Calculated properties

## zinc-blende boron arsenide
PET-MAD-S 1.6 (machine-learned potential) results
formation energy from the elements: -0.10 eV per atom

## Mo2S3Se in P3m1, #156, under biaxial strain of +3% in the (0001) plane, other dimensions fixed
DFT (PBEsol) results
remark: doubtful: the gap is so narrow that the bands may be inverted
me*: 0.58 m_0

## BiScN2 in C2/m
DFT (PBE) results
volume: 14.6 Å^3/atom

## In2Ga2PAs2Sb in Pmm2, #25, ε_[001] = -0.8%, uniaxial
DFT (PBEsol) results
energy difference ΔE with respect to the unstrained lattice: 0.301 meV per atom
tension-positive uniaxial stress: -0.444 GPa